{"compound": "Sn2CaS4", "space_group": "Ama2, orthorhombic", "method": "hybrid DFT (HSE06)", "ΔHf [eV per atom]": -0.9}
{"compound": "Pd3Ti3Si2Ge", "space_group": "P-6, hexagonal", "method": "LAK", "remark": "doubtful: it includes the strain energy of another functional's geometry", "ΔHf [eV per atom]": -0.7}
{"compound": "Cu4NaSe2S2", "space_group": "P3m1, trigonal", "method": "AM05", "remark": "doubtful: it includes the strain energy of another functional's geometry", "ΔHf [eV per atom]": -0.3}
{"compound": "FeMn2Pd2Ni3", "space_group": "P2/m", "method": "DFT (r2SCAN)", "remark": "not the ground state", "ΔHf [eV per atom]": -0.1}